Simulation summary

We ran LDA on La3LuO6 (P3m1) and found that its volume is 15 Å^3/atom.

When Mg5Sb4Sr (P-3m1) is calculated with PBEsol, the volume is 28 Å^3/atom.

When CaHgNi4 (F-43m) is calculated with OFR2, the volume is 14 Å^3/atom.

We ran vdW-DF3-opt1 on Bi2CuGa3Se2 (P-4m2) and found that its volume is 27 Å^3/atom.